Calculated properties

| Compound | Symmetry | Theory | Lattice constant a [Å] | Length of lattice vector c [Å] | Mass density [g/cm³] | Mean NN distance [Å] | Minimum distance between any two atoms [Å] |
|---|---|---|---|---|---|---|---|
| InN3ScY | P3m1 | DFT-PBE | 3.357 | 8.047 | 6.145 | 2.331 | 2.273 |